Calculated properties

monoclinic hafnium(IV) oxide, S–F defect pair (S$_{\mathrm{O}}$–F$_{\mathrm{O}}$), charge 0, spin 1/2, on the O site with 3 Hf at a mean 2.08 Å and the O site with 3 Hf at a mean 2.08 Å, about C1 symmetry, nucleus: Hf with 7 O at 2.04 to 2.27 Å, 5.61 Å from the atom with the most spin by HSE (remark: hardly checked against measurements for such a metal; this charge is never the stable one; the orbital term is left out, and may be large; the isotropic part lacks core polarization) → ¹⁷⁷Hf Fermi contact hyperfine interaction 10.0 MHz, ¹⁷⁷Hf anisotropic hyperfine parameter b (A∥ = a + 2b) -0.27 MHz